DFT-LDA run on SiSeS (Pm) (remark: doubtful: it includes the strain energy of another functional's geometry) finished: energy per atom referenced to the Pbcm-ordered phase with 33% unlike pairs = 2.308 meV atom⁻¹
DFT (PBEsol) run on Pu (P63/m) (remark: doubtful) finished: net magnetic moment μ = 2.12 μB/atom
MACE-MPA-0 (machine-learned potential) run on monoclinic Pb3GeTeSSe2 (C2/m) (remark: without LO-TO splitting) finished: highest Γ-point phonon frequency = 194 1/cm
HSE06 hybrid DFT run on Al2Ga3N3As2 (C2), +1.5% biaxial strain in the (001) plane (remark: doubtful) finished: hole effective mass (harmonic mean over directions) = 1.708 m_0
r2SCAN meta-GGA run on triclinic Mg2Y2Rh4SnSi3 (P-1), P-1 site ordering, fraction of unlike pairs = 42% finished: calculated density = 6.628 g/cm³, average nearest-neighbour interatomic distance = 2.565 Å, a = 7.938 Å, unit-cell parameter b = 7.985 Å, lattice constant c = 8.490 Å
PET-MAD-S 1.6 (machine-learned potential) run on rhombohedral Ge3Sn4C3 (R3m) finished: lowest optical-branch frequency at the BZ center (negative for an imaginary mode) = 12.28 1/cm
PBEsol+SOC run on MoTlO4 (Cmmm) finished: theoretical E_g = 0.00 eV
r2SCAN+D4 run on O (P42/mnm), at 2 GPa finished: strong-absorption onset (α = 10 μm⁻¹) = 6.646 eV, reflectance at 589 nm = 3.199 %, real part of the complex refractive index at 589 nm = 1.436, k (589 nm) = 0.000, real part of the complex refractive index at 193 nm = 1.876, k (193 nm) = 0.077; vs experiment: O2 (solid) at ambient pressure: refractive index = 1.25 (4 K)
DFT (PBEsol) run on monoclinic Ag2HgSiSTe3 (Cm) finished: hole effective mass (harmonic mean over directions) = 0.143 m_0
rVV10 run on rhombohedral BiAsSe3 (R3m) finished: theoretical E_g (direct) = 0.259 eV
PET-OMat-S (machine-learned potential) run on tetragonal Ag4Pt4Bi (I4/mmm) finished: G_Hill = 31.06 GPa, E_Hill = 86.06 GPa, C11 = 172.2 GPa, C12 = 100.5 GPa, C13 = 104.9 GPa, C33 = 160.1 GPa
DFT (PBEsol) run on tetragonal Ge3ZrO8 (P-42m) finished: calculated density = 6.022 g/cm³, average nearest-neighbour interatomic distance = 1.838 Å, a = 4.709 Å, lattice constant c = 5.435 Å, Ge-site bond length averaged over the 4 nearest neighbours = 1.832 Å
MACE-MPA-0 (machine-learned potential) run on tetragonal Zr2Co2GeSb (I-42d) finished: G_Hill = 67.50 GPa, E_Hill = 176.1 GPa, C11 = 254.2 GPa, C12 = 95.44 GPa, C13 = 96.56 GPa, C33 = 264.0 GPa
r2SCAN meta-GGA run on rhombohedral Y3Si (R-3m) finished: formation energy per atom = -0.18 eV atom⁻¹
DFT (PBEsol) run on orthorhombic SrCaSiO4 (Cmcm) (remark: without LO-TO splitting) finished: highest Γ-point phonon frequency = 803 1/cm
DFT (PBEsol) run on tetragonal Au8Ge (I4/mmm) (remark: without LO-TO splitting) finished: highest Γ-point phonon frequency = 127 1/cm